Computed values

crystal; symmetry; system; method; remark; result
TiAgZn6; P4/mmm; -; LDA; -; density of states within about 0.4 eV of the Fermi energy 0.369 states/eV per atom
RbLiPbCl6; P312; (11-20) surface, 13.2 Å film; PET-MAD-S 1.6 (machine-learned potential); -; surface energy σ 0.26 J/m^2
Pd4Sn; Fdd2; (100) surface, 7.2 Å film; HISS; doubtful: the cells may differ in a second way, such as a distortion that only some of them made, so their differences needn't come from the stated change; work function Φ 4.90 eV
Au1 In1 La1 Zn2; I-4m2, no. 119; (100) slab, 8.7-Å-thick slab; HSE06; -; work function Φ 3.72 eV
Pd2 Pt9 V1; P4/mmm, no. 123; -; r²SCAN+rVV10; -; density of states within about 0.4 eV of the Fermi energy 1.236 states/eV per atom
As5 In8 N3; I-4m2, no. 119; Ge replacing As (site 1 of 2), 1-in-10 replacement; HSE06; -; density of states within about 0.4 eV of the Fermi energy 0.121 states/eV per atom
CaY2Se4; Imma; -; PBEsol; -; electron band mass 0.37 m0
Ba1 Br1 P1 Sr1; R3m, no. 160; (11-20) slab, 4.5-Å-thick slab; HSE06; -; computed band gap Eg 1.88 eV
C1 Cr2 Si2 Y2; C2/m, no. 12; (100) slab, 8.5-Å-thick slab; r²SCAN+rVV10; -; magnetization M 0.74 μB per atom
Al2 Eu1 Ge2; P-3m1, no. 164; -; HSE06; -; computed band gap Eg 0.00 eV
Ru1 Ta1 Ti1 W1; P4mm, no. 99; (110) slab, 17.7-Å-thick slab; HSE06; -; computed band gap Eg 0.00 eV
Ag1 Cl1; R3m, no. 160; (11-20) slab, 6.3-Å-thick slab; r2SCAN; -; surface energy σ 0.12 J/m^2
ordered Hf2Mo0.25W0.75Pb; I4/mmm, no. 139; -; PET-OMat-S (machine-learned potential); doubtful: it relaxed to a cell whose proportions differ from the given one's by over 8%; "transverse sound velocity vt of the polycrystalline aggregate 1.565 km/s; Debye temperature from elastic constants 188.9 K"
cubic perovskite SrSiO3; -; Cr replacing Si, 1-in-8 replacement; HSE06; -; "computed maximum bandgap in the neighbourhood of the Fermi energy 1.544 eV; computed gap between the highest occupied and lowest unoccupied levels 1.291 eV; net spin magnetization integrated over the cell 2 Bohr magnetons; maximum local spin moment 1.970 Bohr magnetons"
Au2 Sc1 Zn1; Fm-3m, no. 225; Nb replacing Sc, Nb doping level: 12.5%; BEEF-vdW; -; density of states within about 0.4 eV of the Fermi energy 0.522 states/eV per atom
Nb3 S8 Ti1; P-3m1, no. 164; -; r²SCAN+rVV10; doubtful: it includes the strain energy of another functional's geometry; mixing enthalpy with respect to P-3m1 TiS2 and P-3m1 NbS2 1.635 meV per atom